Simulation summary

LDA run on an NbOI2-type monolayer of NbOBr2, at -2% strain along the metal-oxygen chain axis with the other axis held, in a form with no polar shift, on the polar form's lattice (remark: not checked against measurements; it has no polar well) finished: energy relative to the polar phase = 0.0 meV per 8-atom cell